Q: What does RPBE//rev-vdW-DF2 give for the elementary step cyclo[C(C(CH2)(CH3))CHCHC(CH3)(O)CHCH]* + O* -> cyclo[C(C(CH)(CH3))CHCHC(CH3)(O)CHCH]* + OH* on the Ru(10-11) surface (remark: not checked against measurements)?
A: The reaction energy with each species adsorbed separately is 0.45 eV.